## H2 adsorbed on N-precovered Ir(111) with 5.8 N atoms per nm², 1.03 nm² of surface per periodic cell
optB88-vdW//rev-vdW-DF2 results
remark: the same calculation in rev-vdW-DF2 missed its lab check on clean surfaces; a stray imaginary mode, so a lower structure may lie near
adsorption energy (negative values indicate binding): -0.09 eV
shift in adsorption energy vs. the clean surface (positive if weaker): -0.03 eV